compound; space group; system; method; remark; result
hafnium silicate; I41/amd; In_i migration, path: the lowest for long-range travel along one line, charge +1; DFT-r2SCAN; not checked against measurements; migration barrier Em 0.18 eV
O-terminated TiN(111) (1 ML of O on the sites of the next N layer, with H on one third of the O atoms); -; "Cl atom (bonded to Ta; one of 4 alike) of intact adsorbed TaCl5, coverage 1.08 × 10¹⁴ cm⁻²"; r²SCAN on r²SCAN+rVV10 geometries; "an idealized termination; a bond of the surface opens"; "Bader charge on Cl in the ground state -0.53 e; final-state partial charge on Cl from Bader analysis, including the charge of the core hole 0.03 e; ΔN_Bader of the adsorbate (core-hole state minus ground state, overestimates charge transfer) 0.86; CLS_max − CLS_min for Cl 2p3/2 over like atoms (initial state) 0.53 eV"
monoclinic zirconia; -; Cl_O-Sc_Zr complex, charge +1, spin 1/2, on the O site with 3 Zr at a mean 2.09 Å, about C1 symmetry, nucleus: O with 4 Zr at 2.16 to 2.27 Å, 2.82 Å from the atom with the most spin; r²SCAN on HSE06 geometries; "this charge is never the stable one; in a test radical the isotropic part was over 25% off the all-electron value"; "¹⁷O Fermi contact term -5.46 MHz; uniaxial hyperfine constant b of the oxygen-17 nucleus (A∥ = a + 2b) -4.42 MHz"
diamond cubic silicon; -; Mg_i defect, charge +1, spin 1/2, about Td symmetry, nucleus: Si with 4 Si at 2.36 Å, 7.09 Å from the atom with the most spin, mean of 4 alike; DFT-HSE06; "probably depends on the cell's size; sensitive to the k-mesh"; "net unpaired spin inside the atomic Voronoi polyhedron 0.002 electrons; Ns↑ − Ns↓ in the atom's PAW sphere 0.001 electrons"
amorphous oxide with a metal composition of In:Ga:Zn = 3:2:1; -; "Zn atom (neighbours O at 1.95, 1.96 and 1.97 Å; H at 1.85 Å; nearest metal Zn at 3.09 Å; 1.85 Å from the defect) at an O vacancy holding one H (charge +1; as H on metal; the missing O was bonded to 1 In, 1 Ga and 2 Zn; nearest metals In at 2.0 Å, Zn at 2.1 Å, Zn at 2.3 Å, Ga at 2.5 Å and In at 3.6 Å)"; HSE06 on r²SCAN geometries; "such values missed their lab check; a learned potential made the glass; includes a lasting rearrangement of the glass; the sign means little, as η is near 1"; "⁶⁷Zn quadrupolar coupling constant C_Q 24.9 MHz; electric-field-gradient (EFG) asymmetry η 0.94"
amorphous oxide with a metal composition of In:Ga:Zn = 1:1:2; -; Ga atom (bonded to 4 O at 1.82 to 1.94 Å), pristine structure from quench run 7; HSE06 on r²SCAN geometries; "such values missed their lab check; a learned potential made the glass"; NQCC C_Q for Ga-71 22.0 MHz
bixbyite In2O3; Ia-3; Al on In's site next to Mo on In's site, charge +2, spin 1/2, on the In site with 6 O at a mean 2.18 Å and the In site with 6 O at a mean 2.19 Å, about C1 symmetry, nucleus: Mo with 6 O at 1.81 to 2.24 Å, part of the defect and with the most spin; r²SCAN on HSE06 geometries; not checked against measurements; quadrupole coupling constant e²qQ/h of ⁹⁵Mo -2.09 MHz
indium gallium zinc oxide; R3m; Gd_In defect, ordered supercell, charge state 0, 1E+20 defects/cc, isotropic average; HSE06 (partly with r²SCAN force constants) + T-matrix and Boltzmann transport; "the same calculation in r2SCAN missed its lab check; the real, disordered material conducts heat much less well"; "phononic thermal conductivity kph at 200 K 37.1 W/(m K); phononic thermal conductivity kph at 400 K 15.9 W/(m K); phononic thermal conductivity kph at 600 K 10.2 W/(m K)"